Simulation summary

monoclinic ordered Al₀.₂₅In₀.₂₅Ga₀.₅P₀.₇₅As₀.₂₅ (space group Pm) | r2SCAN meta-GGA | aggregate shear-wave velocity V_S: 3.316 km/s | Debye characteristic temperature from elastic data: 389.4 K
monoclinic ordered Cd₀.₂Zn₀.₈Te₀.₃S₀.₃Se₀.₄ (space group Pm) | Stillinger-Weber (force field) | aggregate shear-wave velocity V_S: 2.465 km/s | Debye characteristic temperature from elastic data: 282.4 K
monoclinic ordered CdSe₀.₁S₀.₁Te₀.₈ (space group Pm) | PET-OMAD-S (machine-learned potential) | aggregate shear-wave velocity V_S: 1.577 km/s | Debye characteristic temperature from elastic data: 165.3 K
Si4Ge3C (space group P-43m) | PET-OMat-S (machine-learned potential) | aggregate shear-wave velocity V_S: 3.625 km/s | Debye characteristic temperature from elastic data: 454.3 K
monoclinic BaPbS₂O₆ (space group P2₁/m) | SevenNet-l3i5 (machine-learned potential) | aggregate shear-wave velocity V_S: 1.791 km/s | Debye characteristic temperature from elastic data: 233.5 K
cubic ordered Al₀.₂₅In₀.₇₅N (space group P4̄3m) | MACE-MPA-0 (machine-learned potential) | aggregate shear-wave velocity V_S: 3.088 km/s | Debye characteristic temperature from elastic data: 421.6 K
triclinic Ga₂ScAlO₆ (space group P1) | MACE-MPA-0 (machine-learned potential) | aggregate shear-wave velocity V_S: 3.592 km/s | Debye characteristic temperature from elastic data: 535.6 K
PdPt3Ge4 (space group Pm) | SevenNet-l3i5 (machine-learned potential) | aggregate shear-wave velocity V_S: 1.443 km/s | Debye characteristic temperature from elastic data: 189.7 K